{"formula": "gaseous Pt(CO)2(NMe3)", "case": "name: dicarbonyl(trimethylamine)platinum", "xc": "G0W0@ωB97X-D3(BJ)//ωB97X-D3(BJ)", "remark": "not checked against measurements", "binding energy of occupied level 7, counted from the highest, with levels of like energy grouped [eV]": 13.7, "binding energy of occupied level 8, counted from the highest, with levels of like energy grouped [eV]": 14.1, "binding energy of occupied level 9, counted from the highest, with levels of like energy grouped [eV]": 14.8, "binding energy of occupied level 10, counted from the highest, with levels of like energy grouped [eV]": 14.8, "binding energy of occupied level 11, counted from the highest, with levels of like energy grouped [eV]": 15.1, "binding energy of occupied level 12, counted from the highest, with levels of like energy grouped [eV]": 16.1}
{"formula": "gaseous Sb(SH)", "case": "name: (sulfanyl)antimony", "xc": "G0W0@ωB97X-D3(BJ)//ωB97X-D3(BJ)", "remark": "not checked against measurements", "binding energy of occupied level 7, counted from the highest, with levels of like energy grouped [eV]": 14.1, "binding energy of occupied level 8, counted from the highest, with levels of like energy grouped [eV]": 15.9, "binding energy of occupied level 9, counted from the highest, with levels of like energy grouped [eV]": 17.2, "binding energy of occupied level 10, counted from the highest, with levels of like energy grouped [eV]": 22.6}
{"formula": "gaseous TiFCl2", "case": "name: dichlorofluorotitanium", "xc": "G0W0@ωB97X-D3(BJ)//ωB97X-D3(BJ)", "remark": "not checked against measurements", "binding energy of occupied level 7, counted from the highest, with levels of like energy grouped [eV]": 15.7, "binding energy of occupied level 8, counted from the highest, with levels of like energy grouped [eV]": 16.2, "binding energy of occupied level 9, counted from the highest, with levels of like energy grouped [eV]": 24.8, "binding energy of occupied level 10, counted from the highest, with levels of like energy grouped [eV]": 36.2}
{"formula": "gaseous W(O)Me", "case": "name: methyloxotungsten", "xc": "G0W0@ωB97X-D3(BJ)//ωB97X-D3(BJ)", "remark": "not checked against measurements", "binding energy of occupied level 7, counted from the highest, with levels of like energy grouped [eV]": 12.9, "binding energy of occupied level 8, counted from the highest, with levels of like energy grouped [eV]": 13.0, "binding energy of occupied level 9, counted from the highest, with levels of like energy grouped [eV]": 14.3, "binding energy of occupied level 10, counted from the highest, with levels of like energy grouped [eV]": 14.4, "binding energy of occupied level 11, counted from the highest, with levels of like energy grouped [eV]": 22.1, "binding energy of occupied level 12, counted from the highest, with levels of like energy grouped [eV]": 27.9}
{"formula": "gaseous Ph", "case": "name: phenyl radical", "xc": "G0W0@ωB97X-D3(BJ)//ωB97X-D3(BJ)", "remark": "not checked against measurements", "binding energy of occupied level 7, counted from the highest, with levels of like energy grouped [eV]": 13.8, "binding energy of occupied level 8, counted from the highest, with levels of like energy grouped [eV]": 14.9, "binding energy of occupied level 9, counted from the highest, with levels of like energy grouped [eV]": 15.4, "binding energy of occupied level 10, counted from the highest, with levels of like energy grouped [eV]": 15.7, "binding energy of occupied level 11, counted from the highest, with levels of like energy grouped [eV]": 17.4, "binding energy of occupied level 12, counted from the highest, with levels of like energy grouped [eV]": 19.4}
{"formula": "gaseous CF3I", "case": "name: trifluoroiodomethane", "xc": "G0W0@ωB97X-D3(BJ)//ωB97X-D3(BJ)", "remark": "not checked against measurements", "binding energy of occupied level 7, counted from the highest, with levels of like energy grouped [eV]": 20.9, "binding energy of occupied level 8, counted from the highest, with levels of like energy grouped [eV]": 22.9, "binding energy of occupied level 9, counted from the highest, with levels of like energy grouped [eV]": 24.3, "binding energy of occupied level 10, counted from the highest, with levels of like energy grouped [eV]": 38.8}
{"formula": "gaseous MnCp(CO)2(NCMe)", "case": "name: (acetonitrile)dicarbonyl(cyclopentadienyl)manganese", "xc": "G0W0@ωB97X-D3(BJ)//ωB97X-D3(BJ)", "remark": "not checked against measurements", "binding energy of occupied level 7, counted from the highest, with levels of like energy grouped [eV]": 12.9, "binding energy of occupied level 8, counted from the highest, with levels of like energy grouped [eV]": 13.2, "binding energy of occupied level 9, counted from the highest, with levels of like energy grouped [eV]": 13.3, "binding energy of occupied level 10, counted from the highest, with levels of like energy grouped [eV]": 13.6, "binding energy of occupied level 11, counted from the highest, with levels of like energy grouped [eV]": 13.7, "binding energy of occupied level 12, counted from the highest, with levels of like energy grouped [eV]": 14.2}
{"formula": "gaseous WF(OH)", "case": "name: fluoro(hydroxo)tungsten", "xc": "G0W0@ωB97X-D3(BJ)//ωB97X-D3(BJ)", "remark": "not checked against measurements; a ground state's spin is unsure", "binding energy of occupied level 7, counted from the highest, with levels of like energy grouped [eV]": 19.5, "binding energy of occupied level 8, counted from the highest, with levels of like energy grouped [eV]": 31.8, "binding energy of occupied level 9, counted from the highest, with levels of like energy grouped [eV]": 36.2}
{"formula": "gaseous Zr(OMe)3", "case": "name: trimethoxozirconium", "xc": "G0W0@ωB97X-D3(BJ)//ωB97X-D3(BJ)", "remark": "not checked against measurements", "binding energy of occupied level 7, counted from the highest, with levels of like energy grouped [eV]": 15.4, "binding energy of occupied level 8, counted from the highest, with levels of like energy grouped [eV]": 21.7, "binding energy of occupied level 9, counted from the highest, with levels of like energy grouped [eV]": 29.8, "binding energy of occupied level 10, counted from the highest, with levels of like energy grouped [eV]": 35.6, "binding energy of occupied level 11, counted from the highest, with levels of like energy grouped [eV]": 36.8}
{"formula": "gaseous AuMe(PMe3)", "case": "name: methyl(trimethylphosphine)gold", "xc": "G0W0@ωB97X-D3(BJ)//ωB97X-D3(BJ)", "remark": "not checked against measurements", "binding energy of occupied level 7, counted from the highest, with levels of like energy grouped [eV]": 12.8, "binding energy of occupied level 8, counted from the highest, with levels of like energy grouped [eV]": 14.4, "binding energy of occupied level 9, counted from the highest, with levels of like energy grouped [eV]": 14.8, "binding energy of occupied level 10, counted from the highest, with levels of like energy grouped [eV]": 15.5, "binding energy of occupied level 11, counted from the highest, with levels of like energy grouped [eV]": 16.0, "binding energy of occupied level 12, counted from the highest, with levels of like energy grouped [eV]": 18.6}
{"formula": "gaseous La(NMe2)3", "case": "name: tris(dimethylamido)lanthanum", "xc": "G0W0@ωB97X-D3(BJ)//ωB97X-D3(BJ)", "remark": "not checked against measurements", "binding energy of occupied level 7, counted from the highest, with levels of like energy grouped [eV]": 13.3, "binding energy of occupied level 8, counted from the highest, with levels of like energy grouped [eV]": 14.5, "binding energy of occupied level 9, counted from the highest, with levels of like energy grouped [eV]": 14.9, "binding energy of occupied level 10, counted from the highest, with levels of like energy grouped [eV]": 15.5, "binding energy of occupied level 11, counted from the highest, with levels of like energy grouped [eV]": 19.2, "binding energy of occupied level 12, counted from the highest, with levels of like energy grouped [eV]": 22.3}
{"formula": "gaseous MoCl3I", "case": "name: trichloroiodomolybdenum", "xc": "G0W0@ωB97X-D3(BJ)//ωB97X-D3(BJ)", "remark": "not checked against measurements", "binding energy of occupied level 7, counted from the highest, with levels of like energy grouped [eV]": 12.7, "binding energy of occupied level 8, counted from the highest, with levels of like energy grouped [eV]": 13.0, "binding energy of occupied level 9, counted from the highest, with levels of like energy grouped [eV]": 13.8, "binding energy of occupied level 10, counted from the highest, with levels of like energy grouped [eV]": 14.0, "binding energy of occupied level 11, counted from the highest, with levels of like energy grouped [eV]": 21.4, "binding energy of occupied level 12, counted from the highest, with levels of like energy grouped [eV]": 25.1}
{"formula": "gaseous Ru(EtCp)(CO)", "case": "name: carbonyl(ethylcyclopentadienyl)ruthenium", "xc": "G0W0@ωB97X-D3(BJ)//ωB97X-D3(BJ)", "remark": "not checked against measurements", "binding energy of occupied level 7, counted from the highest, with levels of like energy grouped [eV]": 9.5, "binding energy of occupied level 8, counted from the highest, with levels of like energy grouped [eV]": 10.2, "binding energy of occupied level 9, counted from the highest, with levels of like energy grouped [eV]": 12.4, "binding energy of occupied level 10, counted from the highest, with levels of like energy grouped [eV]": 13.3, "binding energy of occupied level 11, counted from the highest, with levels of like energy grouped [eV]": 13.7, "binding energy of occupied level 12, counted from the highest, with levels of like energy grouped [eV]": 14.1}
{"formula": "gaseous Pd(MeCp)(allyl)", "case": "name: (allyl)(methylcyclopentadienyl)palladium", "xc": "G0W0@ωB97X-D3(BJ)//ωB97X-D3(BJ)", "remark": "not checked against measurements", "binding energy of occupied level 7, counted from the highest, with levels of like energy grouped [eV]": 10.8, "binding energy of occupied level 8, counted from the highest, with levels of like energy grouped [eV]": 11.2, "binding energy of occupied level 9, counted from the highest, with levels of like energy grouped [eV]": 12.2, "binding energy of occupied level 10, counted from the highest, with levels of like energy grouped [eV]": 12.5, "binding energy of occupied level 11, counted from the highest, with levels of like energy grouped [eV]": 12.8, "binding energy of occupied level 12, counted from the highest, with levels of like energy grouped [eV]": 13.0}
{"formula": "gaseous SnCl3", "case": "name: tin trichloride", "xc": "G0W0@ωB97X-D3(BJ)//ωB97X-D3(BJ)", "remark": "not checked against measurements", "binding energy of occupied level 7, counted from the highest, with levels of like energy grouped [eV]": 14.0, "binding energy of occupied level 8, counted from the highest, with levels of like energy grouped [eV]": 16.6, "binding energy of occupied level 9, counted from the highest, with levels of like energy grouped [eV]": 17.1, "binding energy of occupied level 10, counted from the highest, with levels of like energy grouped [eV]": 25.0, "binding energy of occupied level 11, counted from the highest, with levels of like energy grouped [eV]": 25.6}
{"formula": "gaseous GeMe(OH)3", "case": "name: trihydroxy(methyl)germane", "xc": "G0W0@ωB97X-D3(BJ)//ωB97X-D3(BJ)", "binding energy of occupied level 7, counted from the highest, with levels of like energy grouped [eV]": 17.2, "binding energy of occupied level 8, counted from the highest, with levels of like energy grouped [eV]": 19.0}
{"formula": "gaseous RhO(OH)2", "case": "name: dihydroxooxorhodium", "xc": "G0W0@ωB97X-D3(BJ)//ωB97X-D3(BJ)", "remark": "not checked against measurements", "binding energy of occupied level 7, counted from the highest, with levels of like energy grouped [eV]": 12.9, "binding energy of occupied level 8, counted from the highest, with levels of like energy grouped [eV]": 13.3, "binding energy of occupied level 9, counted from the highest, with levels of like energy grouped [eV]": 13.9, "binding energy of occupied level 10, counted from the highest, with levels of like energy grouped [eV]": 15.0, "binding energy of occupied level 11, counted from the highest, with levels of like energy grouped [eV]": 15.5, "binding energy of occupied level 12, counted from the highest, with levels of like energy grouped [eV]": 16.0}
{"formula": "gaseous GeHEt2", "case": "name: diethylhydridogermanium", "xc": "G0W0@ωB97X-D3(BJ)//ωB97X-D3(BJ)", "remark": "not checked against measurements", "binding energy of occupied level 7, counted from the highest, with levels of like energy grouped [eV]": 13.1, "binding energy of occupied level 8, counted from the highest, with levels of like energy grouped [eV]": 14.2, "binding energy of occupied level 9, counted from the highest, with levels of like energy grouped [eV]": 14.5, "binding energy of occupied level 10, counted from the highest, with levels of like energy grouped [eV]": 15.2, "binding energy of occupied level 11, counted from the highest, with levels of like energy grouped [eV]": 15.6, "binding energy of occupied level 12, counted from the highest, with levels of like energy grouped [eV]": 16.3}